First-principles data

According to r²SCAN+rVV10, the Al(001)/PbTiO₃(001)/SrRuO₃(001) capacitor, listed top to bottom, with SrO-ended SrRuO₃ and tetragonal P4mm PbTiO₃, in short circuit (17 cation planes thick, ending in TiO2, cubic perovskite SrRuO3 and fcc Al strained to fit the film, abrupt single-domain model) (remark: not checked against measurements) has a lower principal strain of the bottom electrode to fit the film (positive if tensile) of -1.0 %, a higher principal strain of the bottom electrode to fit the film (positive if tensile) of -1.0 %, a lower principal strain of the top electrode to fit the film (positive if tensile) of -2.6 % and a higher principal strain of the top electrode to fit the film (positive if tensile) of -2.6 %.

According to r²SCAN+rVV10, a shorted capacitor of polar (Pca21) Hf0.5Zr0.5O2 (001) on Ti-ended TiN(111) and under RuAl(110) (8 cation planes thick, ordered alloy, rock-salt TiN and CsCl-type RuAl strained to fit the film, abrupt single-domain model, polarization counted from cubic fluorite) (remark: not checked against measurements) has a lower principal strain of the bottom electrode to fit the film (positive if tensile) of 1.2 %, a higher principal strain of the bottom electrode to fit the film (positive if tensile) of 1.4 %, a lower principal strain of the top electrode to fit the film (positive if tensile) of 1.6 % and a higher principal strain of the top electrode to fit the film (positive if tensile) of 3.4 %.